When Sc substituting for W (next to 6 Se) in WSeTe (space group P-6m2) (1 in 8) is calculated with rev-vdW-DF2, the unit-cell edge length a is 3.474 Å, the c is 13.39 Å, the average bond length at the dopant site (6 nearest neighbors) is 2.655 Å and the relative change in mean atomic volume is 1.745 %.